* LiSrHg2F8 (space group P-1): r2SCAN Drude plasma frequency 0.77 eV, RMS Fermi velocity 0.83 ×10⁵ m/s, resistivity–mean free path product (ρλ) 74.2 ×10⁻¹⁶ Ω m², minimum plasma frequency 0.38 eV, max. plasma freq. 1.09 eV, ρ0λ along the best axis 40.1 ×10⁻¹⁶ Ω m²
* FeGeIrO6 (space group P-31c): r2SCAN+U ⟨V_Bader⟩(Fe) 7.9 Å^3, ⟨V_Bader⟩(Ge) 6.0 Å^3, ⟨V_Bader⟩(Ir) 11.2 Å^3, ⟨V_Bader⟩(O) 11.1 Å^3
* YZr8 (space group I4/mmm): r2SCAN interband part of Im ε(ω) at a photon energy of 3 eV 15, interband part of Im ε(ω) at a photon energy of 5 eV 6.3
* Ta2Nb2Mo3 (space group R-3m): r2SCAN interband part of Im ε(ω) at a photon energy of 0.5 eV 55, interband part of Im ε(ω) at a photon energy of 0.75 eV 33, interband part of Im ε(ω) at a photon energy of 1 eV 27, interband part of Im ε(ω) at a photon energy of 1.25 eV 26, interband part of Im ε(ω) at a photon energy of 1.5 eV 28, interband part of Im ε(ω) at a photon energy of 2 eV 26
* LaZr2Co9 (space group R-3m): r2SCAN net spin moment 0.98 Bohr magnetons per atom
* AgGa5Se8 (space group C2): r2SCAN bulk-to-shear modulus ratio 1.82, longitudinal sound velocity 3.69 km/s, shear wave velocity 2.08 km/s, mean sound speed 2.31 km/s, Debye temp. 235 K, minimal lattice thermal conductivity (k_min) 0.51 W/m·K
* Mg2ZnGa8 (space group P4/mmm): r2SCAN unscreened free-carrier plasma energy ħω_p 8.33 eV, smallest principal value of unscreened ħω_p 7.91 eV, lowest bulk plasmon energy 13.59 eV, localised surface plasmon Q factor (−ε1/ε2) for 633 nm light 1.5, absorptance averaged over the solar spectrum in the opaque limit 14 %, daylight transmission at 10 nm thickness 10 %
* RbHI3 (space group C2/m): r2SCAN+rVV10 E_form -0.64 eV per atom
* Mg3Fe2O5 (space group P-1): r2SCAN+U [1−10] hole mass 4.9 mₑ
* Sr2MnNbO6 (space group C2/m): r2SCAN+U net spin moment 0.00 Bohr magnetons per atom
* Sr2PtCuP2 (space group P-6m2): r2SCAN average interband ε₂ between 800 and 2500 nm 7.9
* Ba2NdIrO6 (space group Fm-3m): HSE06 (remark: 4f levels left out) calculated smallest direct gap 1.26 eV